At the r²SCAN level, praseodymium promethium vanadium oxide (PrPmV2O8) (#119) shows an effective mass of electrons of 1.10 m_e. According to r2SCAN+rVV10, Tl2MgGeSe4 (#121) has an effective mass of electrons of 0.40 m_e. At the r²SCAN level, calcium diselenite (CaSe2O5) (#61) shows an effective mass of electrons of 1.80 m_e. At the r2SCAN+rVV10 level, Sc2GeTe4 (#12) shows an effective mass of electrons of 0.35 m_e.